When aqueous Si–N bond cleavage in Si(NH2)3-NH2 (Si3N4 cluster model) by H2O with the assistance of HF (3 additional explicit water molecules, 1 M etchant, associative mechanism) is calculated with PBE0-D3(BJ)/SMD//B3LYP-D4 (remark: this method missed its lab check; another of the molecules may react from a side branch more easily; ωB97M-V's Si-N barriers are far below those from measured etch rates), the Gibbs free energy of activation ΔG‡ at 25 °C for the greatest climb from the reactants or any previously reached minimum is 40.8 kJ mol⁻¹ and the decadic logarithm of the Eyring–Polanyi rate per bond in s⁻¹ at 25 °C with etchant at 1 mol dm⁻³ is 5.6. When the Si-C bond-breaking step in wet etching of low-k SiCOH (modeled by the Si(OH)3-CH3 cluster) by HF in water (6 further explicit waters, etchant at 1 mol/L, a second alternative to the lowest path found, dissociative path) is calculated with r²SCAN-D4/SMD//B3LYP-D4 (remark: this method missed its lab check; rough, as a constrained structure stands in for a saddle), the Gibbs free energy of activation ΔG‡ at 25 °C for the greatest climb from the reactants or any previously reached minimum is 157.9 kJ mol⁻¹. When HCl-mediated Sc–O bond scission in the Sc2O3 model cluster Sc(OH)2(H2O)-OSc(OH)2(H2O) in water (3 additional explicit water molecules, 1 M preassociated etchant, incoming ligand binds to the metal first) is calculated with ωB97M-V/C-PCM//B3LYP-D4 (remark: this method missed its lab check; the metal has fewer neighbors than in many solids, so may react far more easily than its film; the metal may hold too few waters; ωB97M-V's barriers on metals are below measured ones; forms with a further bridge, which can be much lower, were left out), the Gibbs free energy of activation ΔG‡ at 25 °C for the greatest climb from the reactants or any previously reached minimum is 48.2 kJ mol⁻¹ and the log10 of the pseudo-first-order Eyring rate constant per bond in s⁻¹ at 25 °C and 1 mol/L preassociated etchant is 4.4. We ran ωB97M-V/C-PCM//B3LYP-D4 on the aqueous oxidation of the Si-As bond of SiH2(OH)-AsH2 (a cluster model of arsenic-doped silicon) by H2O2 with HCl (3 additional explicit water molecules, 1 M preassociated etchant, stepwise oxidation) (remark: this method missed its lab check) and found that its Gibbs free energy of activation ΔG‡ at 25 °C for the greatest climb from the reactants or any previously reached minimum is 83.3 kJ mol⁻¹ and its log10 of the pseudo-first-order Eyring rate constant per bond in s⁻¹ at 25 °C and 1 mol/L preassociated etchant is -1.8. When the reaction Ti(OH)3-OTi(OH)3 + CH3COOH (aq, Ti-O cleavage, TiO2 cluster model) (extra explicit waters: 3, etchant: 1 M, path: new group binds to the metal first) is calculated with LC-ωPBE-D3(BJ)/SMD//B3LYP-D4 (remark: this method missed its lab check; rough, as its top isn't a saddle; B3LYP-D4 and ωB97M-V disagree, so the saddle may be misplaced; the metal has fewer neighbors than in many solids, so may react far more easily than its film; the metal may hold too few waters; ωB97M-V's barriers on metals are below measured ones; forms with a further bridge, which can be much lower, were left out), the Gibbs free energy barrier at 25 °C (largest rise from the reactants or any preceding minimum, including off-path minima) is 40.8 kJ mol⁻¹ and the decadic logarithm of the Eyring–Polanyi rate per bond in s⁻¹ at 25 °C with etchant at 1 mol dm⁻³ is 5.6. When the aqueous reaction of water with the GeO2 model cluster Ge(OH)3-OGe(OH)3 that breaks the Ge–O bond (neat H₂O, associative path, 2 added explicit H₂O) is calculated with ωB97M-V/C-PCM//B3LYP-D4 (remark: this method missed its lab check), the Gibbs free energy of activation ΔG‡ at 25 °C for the greatest climb from the reactants or any previously reached minimum is 67.0 kJ mol⁻¹ and the log10 of the Eyring rate constant per bond (s⁻¹) in pure water at 25 °C is 1.1. We ran ωB97M-V/SMD//B3LYP-D4 on acid hydrolysis of the Si–O bond in the SiO2 cluster model SiF3-OSi(OH)3 by aqueous H3O⁺ (+1 explicit H2O, [etchant] = 1 M, associative route) (remark: this method missed its lab check; a lower path may exist; with so few waters the barrier may be far off) and found that its Gibbs free energy of activation ΔG‡ at 25 °C for the greatest climb from the reactants or any previously reached minimum is 103.4 kJ mol⁻¹, its decadic logarithm of the Eyring–Polanyi rate per bond in s⁻¹ at 25 °C with etchant at 1 mol dm⁻³ is -5.3 and its per-bond log_10(k_TST/L mol⁻¹ s⁻¹) at 25 °C in the dilute limit is -5.3. When the aqueous-phase oxidation of Cd(OH)(H2O)2-TeH (a model cluster for CdTe) with H2O2 at the Cd-Te bond (alternative path (not the lowest found) via multi-step oxidation, 3 extra explicit waters, 1 M etchant) is calculated with r²SCAN-D4/SMD//B3LYP-D4 (remark: this method missed its lab check; the metal has fewer neighbors than in many solids, so may react far more easily than its film; the metal may hold too few waters; ωB97M-V's barriers on metals are below measured ones), the Gibbs free energy of activation ΔG‡ at 25 °C for the greatest climb from the reactants or any previously reached minimum is 50.5 kJ mol⁻¹. We ran LC-ωPBE-D3(BJ)/SMD//B3LYP-D4 on the aqueous reaction of water with the SiO2 model cluster Si(OH)2F-OSiH3 that breaks the Si–O bond (no additional explicit waters, 1 M etchant, associative pathway) (remark: this method missed its lab check) and found that its Gibbs free energy of activation ΔG‡ at 25 °C for the greatest climb from the reactants or any previously reached minimum is 124.3 kJ mol⁻¹ and its log10 of the Eyring rate constant per bond (s⁻¹) in pure water at 25 °C is -9.0. We ran PBE0-D3(BJ)/SMD//B3LYP-D4 on the aqueous cleavage of the Al-Sb bond of Al(OH)2(H2O)-SbH2 (a cluster model of AlSb) by H3PO4 (3 further explicit waters, etchant at 1 mol/L, an alternative to the lowest path found, a path on which the metal first binds the new group) (remark: this method missed its lab check; the metal has fewer neighbors than in many solids, so may react far more easily than its film; the metal may hold too few waters; ωB97M-V's barriers on metals are below measured ones) and found that its Gibbs free energy of activation ΔG‡ at 25 °C for the greatest climb from the reactants or any previously reached minimum is 53.4 kJ mol⁻¹. We ran ωB97M-V/C-PCM//B3LYP-D4 on Si–O bond cleavage in Si(OH)3-OPO(OH)2 (a cluster model of phosphosilicate glass) by H2F3⁻ in aqueous solution (3 additional explicit water molecules, 1 M etchant, associative mechanism) (remark: this method missed its lab check) and found that its Gibbs free energy of activation ΔG‡ at 25 °C for the greatest climb from the reactants or any previously reached minimum is 41.2 kJ mol⁻¹ and its decadic logarithm of the Eyring–Polanyi rate per bond in s⁻¹ at 25 °C with etchant at 1 mol dm⁻³ is 5.6. We ran ωB97M-V/SMD//B3LYP-D4 on the splitting of the Si–Si linkage in SiH(SiH3)(OH)-SiH3 (a molecular model of silicon) by the combined action of HF and H3O⁺ in water (1 M pre-complexed etchant, +3 explicit H2O, associative route) (remark: this method missed its lab check) and found that its Gibbs free energy of activation ΔG‡ at 25 °C for the greatest climb from the reactants or any previously reached minimum is 108.2 kJ mol⁻¹ and its log10 of the pseudo-first-order Eyring rate constant per bond in s⁻¹ at 25 °C and 1 mol/L preassociated etchant is -6.2. We ran DLPNO-CCSD(T)/CBS//B3LYP-D4 plus ωB97M-V/SMD solvation on Si-C scission in SiF3-CH2OH by H3O⁺-mediated hydrolysis in water, modelling a low-k film before or after plasma exposure (3 additional explicit water molecules, 1 M etchant, associative mechanism) (remark: this method missed its lab check; probably too high, as the hydronium must stay beside the bond) and found that its Gibbs free energy of activation ΔG‡ at 25 °C for the greatest climb from the reactants or any previously reached minimum is 183.3 kJ mol⁻¹ and its decadic logarithm of the Eyring–Polanyi rate per bond in s⁻¹ at 25 °C with etchant at 1 mol dm⁻³ is -19.3. When the F⁻-induced scission of the Ge–O bond of GeF3-OSi(OH)3 (a model cluster for Ge silicate) in water (3 additional explicit water molecules, 1 M etchant, associative mechanism) is calculated with ωB97M-V/SMD//B3LYP-D4 (remark: this method missed its lab check), the Gibbs free energy of activation ΔG‡ at 25 °C for the greatest climb from the reactants or any previously reached minimum is 38.0 kJ mol⁻¹ and the decadic logarithm of the Eyring–Polanyi rate per bond in s⁻¹ at 25 °C with etchant at 1 mol dm⁻³ is 6.1. We ran r²SCAN-D4/SMD//B3LYP-D4 on the cleavage of the Al–N bond by aqueous OH⁻ in the Al(OH)F(H2O)-NHAl(OH)2(H2O) cluster model of AlN (3 additional explicit water molecules, 1 M etchant, hydrolysis) (remark: this method missed its lab check; the metal has fewer neighbors than in many solids, so may react far more easily than its film; the metal may hold too few waters; ωB97M-V's barriers on metals are below measured ones; forms with a further bridge, which can be much lower, were left out) and found that its Gibbs free energy of activation ΔG‡ at 25 °C for the greatest climb from the reactants or any previously reached minimum is 43.1 kJ mol⁻¹ and its decadic logarithm of the Eyring–Polanyi rate per bond in s⁻¹ at 25 °C with etchant at 1 mol dm⁻³ is 5.2. We ran LC-ωPBE-D3(BJ)/SMD//B3LYP-D4 on the aqueous cleavage of the Ge-Ge bond of Ge(GeH3)2(OH)-GeH3 (a cluster model of germanium) by HF with H3O⁺ (3 further explicit waters, etchant at 1 mol/L, its parts already together, associative path) (remark: this method missed its lab check; ωB97M-V's barriers for Ge and SiGe are far above those from measured etch rates) and found that its Gibbs free energy of activation ΔG‡ at 25 °C for the greatest climb from the reactants or any previously reached minimum is 167.5 kJ mol⁻¹ and its log10 of the pseudo-first-order Eyring rate constant per bond in s⁻¹ at 25 °C and 1 mol/L preassociated etchant is -16.5. When the aqueous cleavage of the Ge-Ge bond of Ge(GeH3)3-GeH3 (a cluster model of germanium) by F⁻ with NH4⁺ (3 further explicit waters, etchant at 1 mol/L, its parts already together, direct path with no adduct) is calculated with r²SCAN-D4/SMD//B3LYP-D4 (remark: this method missed its lab check; ωB97M-V's barriers for Ge and SiGe are far above those from measured etch rates), the Gibbs free energy of activation ΔG‡ at 25 °C for the greatest climb from the reactants or any previously reached minimum is 164.7 kJ mol⁻¹ and the log10 of the pseudo-first-order Eyring rate constant per bond in s⁻¹ at 25 °C and 1 mol/L preassociated etchant is -16.1. We ran PBE0-D3(BJ)/SMD//B3LYP-D4 on the wet-chemical oxidation of the Si-H bond in a Si(SiH3)F2-H cluster representing silicon by aqueous ClO⁻ (alternative path (not the lowest found) via multi-step oxidation, 3 extra explicit waters, 1 M etchant) (remark: this method missed its lab check; rough, as a constrained structure stands in for a saddle; only the oxidant's O transfer was searched, and its Cl transfer may be much faster) and found that its Gibbs free energy of activation ΔG‡ at 25 °C for the greatest climb from the reactants or any previously reached minimum is 48.6 kJ mol⁻¹. We ran LC-ωPBE-D3(BJ)/SMD//B3LYP-D4 on joint attack of aqueous HF and H3O⁺ on cluster-modeled low-k organosilicate (Si(OSiH3)2(OH)-CH3) with Si-C bond rupture (3 extra explicit H2O, [preassociated etchant] = 1 M, associative alternative to the lowest-energy path found) (remark: this method missed its lab check) and found that its Gibbs free energy of activation ΔG‡ at 25 °C for the greatest climb from the reactants or any previously reached minimum is 174.7 kJ mol⁻¹. When the aqueous cleavage of the Al-O bond of AlF2(H2O)-OAl(OH)2(H2O) (a cluster model of Al2O3) by HF2⁻ (3 further explicit waters, etchant at 1 mol/L, a path on which the metal first binds the new group) is calculated with ωB97M-V/SMD//B3LYP-D4 (remark: this method missed its lab check; the metal has fewer neighbors than in many solids, so may react far more easily than its film; the metal may hold too few waters; ωB97M-V's barriers on metals are below measured ones; forms with a further bridge, which can be much lower, were left out), the Gibbs free energy of activation ΔG‡ at 25 °C for the greatest climb from the reactants or any previously reached minimum is 37.5 kJ mol⁻¹ and the decadic logarithm of the Eyring–Polanyi rate per bond in s⁻¹ at 25 °C with etchant at 1 mol dm⁻³ is 6.2. We ran r²SCAN-D4/SMD//B3LYP-D4 on the aqueous cleavage of the Sc-N bond of ScF2(H2O)-NHSc(OH)2(H2O) (a cluster model of ScN) by HF with H3O⁺ (3 further explicit waters, etchant at 1 mol/L, its parts already together, a path on which the metal first binds the new group) (remark: this method missed its lab check; the metal has fewer neighbors than in many solids, so may react far more easily than its film; the metal may hold too few waters; ωB97M-V's barriers on metals are below measured ones; forms with a further bridge, which can be much lower, were left out) and found that its Gibbs free energy of activation ΔG‡ at 25 °C for the greatest climb from the reactants or any previously reached minimum is 50.5 kJ mol⁻¹ and its log10 of the pseudo-first-order Eyring rate constant per bond in s⁻¹ at 25 °C and 1 mol/L preassociated etchant is 3.9. We ran ωB97M-V/C-PCM//B3LYP-D4 on H3PO4-mediated In–N bond scission in the InN model cluster InF2(H2O)-NHIn(OH)2(H2O) in water (extra explicit waters: 3, etchant: 1 M, path: new group binds to the metal first) (remark: this method missed its lab check; the metal has fewer neighbors than in many solids, so may react far more easily than its film; the metal may hold too few waters; ωB97M-V's barriers on metals are below measured ones; forms with a further bridge, which can be much lower, were left out) and found that its Gibbs free energy barrier at 25 °C (largest rise from the reactants or any preceding minimum, including off-path minima) is 95.8 kJ mol⁻¹ and its decadic logarithm of the Eyring–Polanyi rate per bond in s⁻¹ at 25 °C with etchant at 1 mol dm⁻³ is -4.0. When the cleavage of the Ge–O bond by aqueous OH⁻ in the Ge(OGeH3)(OH)2-OGeH3 cluster model of GeO2 (3 additional explicit water molecules, 1 M etchant, associative mechanism) is calculated with r²SCAN-D4/SMD//B3LYP-D4 (remark: this method missed its lab check), the Gibbs free energy of activation ΔG‡ at 25 °C for the greatest climb from the reactants or any previously reached minimum is 32.3 kJ mol⁻¹ and the decadic logarithm of the Eyring–Polanyi rate per bond in s⁻¹ at 25 °C with etchant at 1 mol dm⁻³ is 7.1. When aqueous Si–N bond cleavage in Si(NH2)2F-NHSiH3 (Si3N4 cluster model) by H2O with the assistance of H3PO4 (microsolvated by 3 extra waters, 1 mol/L etchant, associative route, not the most favorable path found) is calculated with PBE0-D3(BJ)/SMD//B3LYP-D4 (remark: this method missed its lab check; ωB97M-V's Si-N barriers are far below those from measured etch rates), the Gibbs free energy of activation ΔG‡ at 25 °C for the greatest climb from the reactants or any previously reached minimum is 65.3 kJ mol⁻¹.